{"formula": "SiHClF2 + HF → SiHF3 + HCl (gas-phase protonolysis)", "xc": "transition-state theory with Eckart tunneling on ωB97M-V//ωB97X-D3(BJ)", "remark": "this method missed its lab check on rates", "log₁₀ of the rate coefficient in cm³ molecule⁻¹ s⁻¹ at 100 °C in the high-pressure limit": -27.0, "log₁₀ of the rate coefficient in cm³ molecule⁻¹ s⁻¹ at 200 °C in the high-pressure limit": -24.1, "log₁₀ of the rate coefficient in cm³ molecule⁻¹ s⁻¹ at 300 °C in the high-pressure limit": -22.2, "log₁₀ of the rate coefficient in cm³ molecule⁻¹ s⁻¹ at 400 °C in the high-pressure limit": -20.8}